| formula | symmetry | system | method | Ni–neighbour distance averaged over the 8 closest atoms [Å] | Co–neighbour distance averaged over the 8 closest atoms [Å] |
|---|---|---|---|---|---|
| CoNiAgCuSn4 | P2/m | 1 + 1 superlattice | GGA-PBEsol | 2.620 | 2.562 |